Task: estimate the MACE-MPA-0 (machine-learned potential) result for the Al2 Ca1 Mg1 Pt2 (10-10) surface [P-3m1] (film 15.2 angstroms in thickness).
Answer: surface energy 1.4 J/m²

Task: estimate the vdW-DF3-opt2 result for the (100) surface of CrB-type ScSi [Cmcm] (9.9 Å film) (remark: doubtful: it includes the strain energy of another functional's geometry).
Answer: surface energy 2.1 J/m²

Q: What does DFT-r2SCAN give for the (11-20) surface of BaSrCl4 [R-3m] (10.0 Å film)?
A: The surface energy is 0.3 J/m².

Q: What does DFT-HSE06 give for the (110) surface of MgPd8 [I4/mmm] (11.7 Å film) (remark: doubtful: it includes the strain energy of another functional's geometry)?
A: The surface energy is 1.4 J/m².

Task: estimate the DFT-PBEsol result for the Au3 In1 Sb2 (0 0 1) surface [I4/mmm] (film 8.6 angstroms in thickness).
Answer: surface energy 0.3 J/m²

Task: estimate the SevenNet-l3i5 (machine-learned potential) result for the Cr1 Rh3 (1 1 1) surface [Pm-3m] (film 4.3 angstroms in thickness).
Answer: surface energy 1.4 J/m²

Task: estimate the r²SCAN+SOC result for the Heusler TiRu2Si (1 1 0) surface (film 6.3 angstroms in thickness).
Answer: surface energy 2.7 J/m²

Task: estimate the r²SCAN-L result for the Ni4 Ru1 (0 0 1) surface [Immm] (film 12.4 angstroms in thickness) (remark: doubtful: it includes the strain energy of another functional's geometry).
Answer: surface energy 2.2 J/m²

Task: estimate the PET-OMat-S (machine-learned potential) result for the Al1 La3 Zn2 (1 1 0) surface [P4/mmm] (film 10.4 angstroms in thickness).
Answer: surface energy 0.7 J/m²

Task: estimate the DFT-r2SCAN result for the Co (0001) surface [P6/mmm] (film 10.4 angstroms in thickness) (remark: doubtful: it includes the strain energy of another functional's geometry).
Answer: surface energy 2.3 J/m²
Experimentally, Co (Fm-3m) has a mean surface energy of 2.282 J/m² (high temperature, near melting point).

Q: What does DFT-PBEsol give for the (100) surface of La2Sc2Sb2P [I4/mmm] (9.6 Å film)?
A: The surface energy is 0.8 J/m².

Task: estimate the DFT-r2SCAN result for the Al3 Ir1 Pd2 Y3 (10-10) surface [P-62m] (film 12.1 angstroms in thickness).
Answer: surface energy 1.4 J/m²